HSE06+D3 predicts that C5FeO5 in C2/c (at 1.5 GPa) (remark: doubtful) has a hole mass (harmonic mean over directions) of 5.486 m_e.